When ZrTaSnSe6 (space group Cm) is calculated with OFR2, the density of states N(E) averaged over approximately E_F ± 0.2 eV is 0.255 states/eV per atom.